Calculated properties

SiO₂ (amorphous, dried, strained and exposed Si, free OH: 1.4/nm²), C atom (in C8H11O2Si; bonded to H and 2 C; one of 5 alike) of reacted SiPh(OMe)3 (split into C8H11O2Si (on O) and CH3O (on Si)), coverage 0.69 per nm² | r²SCAN ΔSCF on r²SCAN+rVV10 geometries (remark: not checked against measurements; one small patch, and a learned potential made the glass; the surface is metastable, as it has a lower form; other products may be lower) | core-level C 1s binding-energy shift (relative to C bonded to H and 2 C in gaseous SiPh(OMe)3, a mean over 5 such atoms) -0.61 eV | initial-state part of the C 1s shift (relative to C bonded to H and 2 C in gaseous SiPh(OMe)3, a mean over 5 such atoms) -0.07 eV | final-state (screening) part of the C 1s shift (relative to C bonded to H and 2 C in gaseous SiPh(OMe)3, a mean over 5 such atoms) -0.54 eV